amorphous InGaZnO4 generated with a cooling rate of 3 K/ps, O atom (bonded to 1 Ga and 2 Zn; to 1 Ga and 3 Zn without the defect; 3.91 Å from the defect) at interstitial H (charge -1; as a hydroxyl; nearest metals Ga at 2.4 Å, Zn at 2.6 Å, Ga at 2.6 Å, In at 2.7 Å and In at 2.9 Å) / r2SCAN (remark: not checked against measurements; a learned potential made the glass; metals trap two of the electrons, and in HSE06 such forms are almost never as stable as charge +1; includes a lasting rearrangement of the glass; without the cell's charged background, about 0.2 eV higher per unit of positive charge; with the core hole its sign may differ) / initial-state O 1s core-level binding energy shift relative to the O average in the defect-free film -0.49 eV / initial-state contribution to the O 1s binding energy shift, referenced to the same atom with no defect present -0.21 eV